We ran HSE06 on monoclinic Rb2WClI3Br2 (Cm) (remark: doubtful: it includes the strain energy of another functional's geometry) and found that its energy of mixing from Rb2WClBr5 and Rb2WClI5 in the I4mm structure is -11.55 meV/atom.

When trigonal In6N2P3As (P3m1) is calculated with r2SCAN, the calculated gap between filled and empty levels is 0.000 eV.

We ran mBEEF on Br substituting for O (site 3 of 3) in thortveitite (Sc2Si2O7) (C2/m) (1 in 21) and found that its net spin moment of the cell is 1 μB and its largest spin moment on one atom is 0.401 μB.

We ran HSEsol on the tetragonal IrPtNi3Al5 (110) surface (P4mm) (film thickness 4.1 Å) (remark: doubtful: it includes the strain energy of another functional's geometry) and found that its surface energy is 2.0 J/m2.